{"compound": "glassy Ge19.5Pb14Al5.4O61.1", "method": "r²SCAN with HSE06's shift", "remark": "a learned potential made the glass", "calculated Tauc band gap [eV]": 4.002, "RI at 633 nm": 1.929}
{"compound": "amorphous cobalt-iron-boron (38 at.% Co, 37 at.% Fe and 25 at.% B)", "method": "r2SCAN", "remark": "a learned potential made the glass", "material density [g/cm3]": 7.720, "average atomic coordination": 12.175, "mean bond distance [Å]": 2.411, "formation energy per atom [eV per atom]": -0.022}